{"formula": "ordered MgSe0.4Te0.6", "sg": "C2/m, monoclinic", "case": "(100) surface plane, 13.7 Å film", "xc": "PBEsol+D3", "ionization potential [eV]": 5.21}